Calculated properties

Formula; System; Theory; Remark; ⁷¹Ga quadrupole coupling constant (C_Q) [MHz]; EFG tensor asymmetry
low-density amorphous InGaZnO₄ (5.24 g/cm³); "Ga atom (neighbours O at 1.84, 1.85 and 1.94 Å; H at 1.58 Å; nearest metal Ga at 3.02 Å; 1.58 Å from the defect) at an O vacancy holding one H (charge -1; as H on metal; the missing O was bonded to 2 Ga and 1 Zn; nearest metals Ga at 1.8 Å, Zn at 2.0 Å, Ga at 2.8 Å, Zn at 3.1 Å and Zn at 3.6 Å)"; LAK on r2SCAN geometries; "such values missed their lab check; a learned potential made the glass; it may ionize in a larger cell; metals trap two of the electrons, and in HSE06 such forms are almost never as stable as charge +1; the sign means little, as η is near 1"; 18.4; 0.97